Calculated properties

With DFT-LDA, we obtain for a 5-layer stack of WSe2 in AbA BaB AcA CbC BcB stacking (sites lettered from the bottom, anions in capitals) (remark: not checked against measurements) a valence band maximum with respect to the top-surface vacuum level of -5.110 eV and a conduction band minimum relative to the top vacuum level of -4.185 eV.
With HSE06 on r2SCAN+rVV10 geometries, we obtain for a parallel bilayer of SnS2 on H-MoTe2 in AbA CaB stacking (bottom-up stacking notation, uppercase anions, strained into a commensurate 1×1 cell) (remark: not checked against measurements) a valence band edge E$_v$(K) relative to the vacuum above the top surface of -5.236 eV, a layer 1 contribution to the VBM (layers counted from the bottom) of 100 %, a layer 2 contribution to the VBM (layers counted from the bottom) of 0.00 %, an E$_{CBM}$(M) − E$_{vac}$ (top side) of -4.878 eV, a proportion of the conduction-band-edge state localised in layer 1 from the bottom of 1 % and a proportion of the conduction-band-edge state localised in layer 2 from the bottom of 99 %.
With rev-vdW-DF2 with spin-orbit coupling, we obtain for a bilayer of WSSe (Se-W-S from the bottom) on WSe2 in AbA BcB stacking (sites lettered from the bottom, anions in capitals, strained to a common lattice) (remark: not checked against measurements) a valence band edge E$_v$(K) relative to the vacuum above the top surface of -5.821 eV, a layer 1 contribution to the VBM (layers counted from the bottom) of 1 %, a layer 2 contribution to the VBM (layers counted from the bottom) of 99 %, a conduction band minimum at 0.55 of the way along Γ–K relative to the top vacuum level of -4.683 eV, a proportion of the conduction-band-edge state localised in layer 1 from the bottom of 75 % and a proportion of the conduction-band-edge state localised in layer 2 from the bottom of 25 %.
Calculations on a 4-layer stack of GaSe in AbbA BccB AbbA BccB stacking (site order: bottom to top, uppercase = anion) with optB86b-vdW (remark: not checked against measurements) yield a valence band maximum with respect to the top-surface vacuum level of -5.405 eV and a conduction band minimum relative to the top vacuum level of -4.296 eV.
Calculations on a MoSSe-on-WSe$_2$ heterobilayer in AbA CaC registry (S-Mo-Se with S at the interface) (bottom-up stacking notation, uppercase anions, strained into a commensurate 1×1 cell) with optB86b-vdW (remark: not checked against measurements) yield a valence band maximum with respect to the top-surface vacuum level of -4.565 eV and a conduction band minimum relative to the top vacuum level of -3.956 eV.
With HSE06 on r2SCAN+rVV10 geometries, we obtain for a bilayer van der Waals heterostructure of SnSe$_2$ on HfSe$_2$ in the antiparallel AbC AcB configuration (bottom-up stacking notation, uppercase anions, strained into a commensurate 1×1 cell) (remark: not checked against measurements) a VBM at Γ relative to the vacuum level above of -6.184 eV, a layer 1 contribution to the VBM (layers counted from the bottom) of 99 %, a layer 2 contribution to the VBM (layers counted from the bottom) of 1 %, an E$_{CBM}$(M) − E$_{vac}$ (top side) of -5.031 eV, a proportion of the conduction-band-edge state localised in layer 1 from the bottom of 2 % and a proportion of the conduction-band-edge state localised in layer 2 from the bottom of 98 %.
With HSE06 on r2SCAN+rVV10 geometries, we obtain for a 3-layer WS$_2$ slab with the stacking sequence AbA BcB CaC (site order: bottom to top, uppercase = anion) (remark: not checked against measurements) a VBM at Γ relative to the vacuum level above of -5.649 eV, a layer 1 contribution to the VBM (layers counted from the bottom) of 17 %, a layer 2 contribution to the VBM (layers counted from the bottom) of 57 %, a layer 3 contribution to the VBM (layers counted from the bottom) of 26 %, a K-point conduction-band minimum (CBM) measured from the upper-surface vacuum level of -3.900 eV and a proportion of the conduction-band-edge state localised in layer 1 from the bottom of 100 %.
With DFT (PBEsol), we obtain for ML GeSe (structure type: SnS) (under +4% uniaxial strain along the armchair direction, zigzag lattice constant fixed, relaxed from a polar initial structure) (remark: not checked against measurements) a valence band maximum with respect to the top-surface vacuum level of -4.527 eV and a conduction band minimum relative to the top vacuum level of -3.515 eV.
With rev-vdW-DF2, we obtain for monolayer GaSe-type AlS on a polar monolayer of CuInP2S6 (√3×√3 on 1×1 cells, rotated by 30°, the polar layer strained to fit, the polar layer's dipole towards GaSe-type AlS, which lies on its side with the Cu) (remark: not checked against measurements) a valence band maximum with respect to the top-surface vacuum level of -6.034 eV and a conduction band minimum relative to the top vacuum level of -4.429 eV.
Calculations on a stack of MoSe2, WSe2 and WSe2 (bottom to top) in AbA BcB AbA stacking (sites lettered from the bottom, anions in capitals, strained to a common lattice) with HSE06 on r2SCAN+rVV10 geometries (remark: not checked against measurements) yield a VBM at Γ relative to the vacuum level above of -5.294 eV, a layer 1 contribution to the VBM (layers counted from the bottom) of 13 %, a layer 2 contribution to the VBM (layers counted from the bottom) of 63 %, a layer 3 contribution to the VBM (layers counted from the bottom) of 24 %, a K-point conduction-band minimum (CBM) measured from the upper-surface vacuum level of -3.780 eV and a proportion of the conduction-band-edge state localised in layer 1 from the bottom of 100 %.
With HSE06 on r2SCAN+rVV10 geometries, we obtain for a bilayer of α-In2Se3-type In2S3 (fourfold side down) in AbBcA CaAbC stacking (site order: bottom to top, uppercase = anion) (remark: not checked against measurements; a layer's own planes slip at some shifts, so it may keep its form only by symmetry) a VBM energy at 0.25 of the Γ→M path referenced to the vacuum level above of -7.747 eV, a layer 1 contribution to the VBM (layers counted from the bottom) of 0.00 %, a layer 2 contribution to the VBM (layers counted from the bottom) of 100 %, a zone-center conduction-band minimum (CBM) measured from the upper-surface vacuum level of -7.338 eV, a proportion of the conduction-band-edge state localised in layer 1 from the bottom of 97 % and a proportion of the conduction-band-edge state localised in layer 2 from the bottom of 3 %.
Calculations on ML NbOCl$_2$ (structure type: NbOI$_2$) (at +4% strain along the metal-oxygen chain axis with the other axis held, relaxed from a polar start) with HSE06 on r2SCAN+rVV10 geometries (remark: not checked against measurements) yield a valence band edge E$_v$(S) relative to the vacuum above the top surface of -6.690 eV and an Y-point conduction-band minimum (CBM) measured from the upper-surface vacuum level of -4.464 eV.